DFT results

At the r²SCAN+rVV10 level, a Pca2_1 HfO2 (100) slab in vacuum (6 cation layers) (polar axis [001], Cl-substituted surfaces, 1 O per 25 Å² on each face exchanged for 2 Cl apiece) (remark: not checked against measurements) shows an average surface M–O_3c bond length of 2.09 angstrom, an average Bader charge of 3-fold coordinated surface O of -1.29 e, an average surface M–O_4c bond length of 2.18 angstrom and an average Bader charge of 4-fold coordinated surface O of -1.34 e.
At the r²SCAN+rVV10 level, an unsupported 8-cation-layer ZrO2 (110) slab cleaved from the monoclinic P21/c phase (39 Å² surface cell, 2 H2O added to each of the top and bottom faces) (remark: not checked against measurements) shows an average surface M–O_3c bond length of 2.11 angstrom, an average Bader charge of 3-fold coordinated surface O of -1.31 e, an average bond length d_avg between surface OH and its 1 coordinating cation of 2.10 angstrom, an average Bader charge on surface OH species coordinated to 1 metal atom of -0.71 e, an average bond length of surface OH bridging 2 metal atoms of 2.20 angstrom and a ⟨q_Bader⟩ of μ_2-OH at the surface of -0.71 e.